Computed values

Formula; Space group; Theory; Result
Cu4Ge2S3SeTe4Zn2; Cm; r²SCAN; average distance from Ge to its 4 nearest neighbors 2.472 Å
GeLi4S6Si; Cm; GGA-PBEsol; "average distance from Ge to its 4 nearest neighbors 2.261 Å; average distance from Si to its 4 nearest neighbors 2.162 Å"
Cu4GePbS4Se2; Cm; r²SCAN; "average distance from Ge to its 4 nearest neighbors 2.352 Å; average distance from Pb to its 4 nearest neighbors 2.656 Å"
CGeSi7Sn3; Cm; GGA-PBEsol; "average distance from Ge to its 4 nearest neighbors 2.441 Å; average distance from C to its 4 nearest neighbors 2.027 Å"